Calculated properties

## SrPbGe₂O₆ [P4/mmm], uniaxial strain ε = +0.75% along [001]
r²SCAN results
strain energy Es: 0.452 meV atom⁻¹
tension-positive uniaxial stress: 1.900 GPa

## Mn₃Co₃Pt₂ [P4mm], (001) in-plane biaxial strain of +1%
r²SCAN results
remark: not the ground state; doubtful
strain energy Es: 0.707 meV atom⁻¹

## ZnSiN₂ [P3m1], uniaxial strain ε = -0.5% along [0001]
WC results
strain energy Es: 0.353 meV atom⁻¹
tension-positive uniaxial stress: -1.847 GPa

## WN2 [Fd-3m], +1.5% uniaxial strain along [001]
PBE results
strain energy Es: 1.005 meV atom⁻¹
tension-positive uniaxial stress: 0.856 GPa

## α-Mg₃Sb₂, +1% biaxial strain in (112̄0), no Poisson relaxation
PBEsol results
strain energy Es: 1.626 meV atom⁻¹
direction-averaged in-plane stress σip (positive for tension): 0.994 GPa

## Si₂GeN₄ [P2₁/m], uniaxial strain ε = -1% along [100]
PET-OMat-S (machine-learned potential) results
strain energy Es: 0.918 meV atom⁻¹
tension-positive uniaxial stress: -2.563 GPa

## BaPbZr₂O₆ [Amm2], +2.4% biaxial strain in (001), no Poisson relaxation
PBEsol results
remark: doubtful
strain energy Es: 17.63 meV atom⁻¹

## Ba2SrTi3O9 [Cm], +2.25% biaxial strain in the (001) plane, other dimensions held
rigid-ion Morse (force field) results
remark: doubtful
strain energy Es: 13.36 meV atom⁻¹
direction-averaged in-plane stress σip (positive for tension): 7.114 GPa

## L10 NiFe, uniaxial strain ε = +1% along [100]
MACE-MPA-0 (machine-learned potential) results
strain energy Es: 0.871 meV atom⁻¹
tension-positive uniaxial stress: 2.414 GPa

## wurtzite InN [P6₃mc], (0001) in-plane biaxial strain of +3%
PBE0 results
remark: doubtful: it includes the strain energy of another functional's geometry
strain energy Es: 19.17 meV atom⁻¹

## AlVSe₄ [I4̄], +2.4% biaxial strain in (001), no Poisson relaxation
PBEsol results
strain energy Es: 2.757 meV atom⁻¹
direction-averaged in-plane stress σip (positive for tension): 0.787 GPa

## Li₈PbO₆ [R3̄], uniaxial strain ε = +1.6% along [0001]
PBEsol results
strain energy Es: 0.858 meV atom⁻¹
tension-positive uniaxial stress: 2.207 GPa

## wurtzite BeSe [P63mc], +3% biaxial strain in the (0001) plane
PBE results
strain energy Es: 21.37 meV atom⁻¹
direction-averaged in-plane stress σip (positive for tension): 3.923 GPa

## Pb₃MgSnS₅ [I4mm], (100) in-plane biaxial strain of +3%
PBEsol results
strain energy Es: 11.46 meV atom⁻¹
direction-averaged in-plane stress σip (positive for tension): 2.353 GPa

## ZrPtSi₂ [Pmn2₁], (001) in-plane biaxial strain of +1.5%
MACE-MPA-0 (machine-learned potential) results
strain energy Es: 5.114 meV atom⁻¹
direction-averaged in-plane stress σip (positive for tension): 3.407 GPa

## MnZn3 [P4/mmm], +1.6% biaxial strain in the (001) plane
SevenNet-0 (machine-learned potential) results
remark: doubtful
strain energy Es: 1.410 meV atom⁻¹
direction-averaged in-plane stress σip (positive for tension): 0.995 GPa

## ThCu₂Sn₂ [P4/nmm], (001) in-plane biaxial strain of +1%
PET-OMat-S (machine-learned potential) results
strain energy Es: 1.011 meV atom⁻¹
direction-averaged in-plane stress σip (positive for tension): 0.835 GPa

## Fe7Co5Ni2 [P2/m], +2% uniaxial strain along [001]
EAM (force field) results
strain energy Es: 1.034 meV atom⁻¹
tension-positive uniaxial stress: 1.467 GPa

## Ge₂As₂Te₅ [P3̄m1], (0001) in-plane biaxial strain of -3%
rev-vdW-DF2 results
strain energy Es: 14.47 meV atom⁻¹
direction-averaged in-plane stress σip (positive for tension): -2.904 GPa

## MgZnSe2 [R3m], +3% uniaxial strain along [0001], other dimensions held
PET-OMAD-S+D3(BJ) (machine-learned potential) results
strain energy Es: 6.338 meV atom⁻¹
tension-positive uniaxial stress: 2.855 GPa

## wurtzite ZnO, (0001) in-plane biaxial strain of -2.4%
PBEsol results
remark: doubtful
strain energy Es: 9.312 meV atom⁻¹

## ordered Cd₀.₈Hg₀.₂Te [I4̄], +2% biaxial strain in (001), no Poisson relaxation
PBEsol results
strain energy Es: 7.212 meV atom⁻¹
direction-averaged in-plane stress σip (positive for tension): 1.613 GPa

## HfS₃ [P2₁/m], uniaxial strain ε = -3% along [001]
CHGNet 0.3.0+D3(BJ) (machine-learned potential) results
strain energy Es: 1.776 meV atom⁻¹
tension-positive uniaxial stress: -0.889 GPa

## HfGeO₄ [I4₁/a], +3% biaxial strain in (001), no Poisson relaxation
PET-OMAD-S+D3(BJ) (machine-learned potential) results
strain energy Es: 32.35 meV atom⁻¹
direction-averaged in-plane stress σip (positive for tension): 16.08 GPa